First-principles data

Ba2Cu2O3 in C2/m, neutral missing Ba atom, Ba-rich chemical potentials by DFT-r2SCAN => defect formation enthalpy ΔHf 6.65 eV
CuAlSeS in I212121, F substituting for S, under the most favorable growth conditions for the defect by r²SCAN with HSE06 band edges => formation energy with the Fermi level at midgap 1.99 eV